Calculations on a Zn atom (bonded to 3 O; to 4 O without the defect; 3.26 Å from the defect) at an O vacancy (charge +2; the missing O was bonded to 3 Zn; nearest metals Zn at 1.8 Å, Zn at 1.9 Å, Ga at 3.0 Å, Ga at 3.1 Å and Ga at 3.2 Å) in a-Ga-Zn-O (cation ratio Ga:Zn = 1:2) with DFT-r2SCAN (remark: not checked against measurements; a learned potential made the glass; includes a lasting rearrangement of the glass; without the cell's charged background, about 0.2 eV higher per unit of positive charge; with the core hole its sign may differ) yield an initial-state Zn 1s binding-energy shift (relative to its element's mean in the defect-free film) of 0.49 eV and an initial-state Zn 1s binding-energy shift (relative to the same atom without the defect) of 0.80 eV.